Computed values

r2SCAN+rVV10 run on melt-quenched amorphous Hf0.56Ta0.39Si0.05Ox (remark: a learned potential made the glass) finished: mass density (ρ) = 8.343 g/cm³, Young's modulus = 122.254 GPa, mean cation coordination number = 5.973, average bond length d_avg = 2.042 angstrom, formation energy per atom (E_form) = -3.385 eV/atom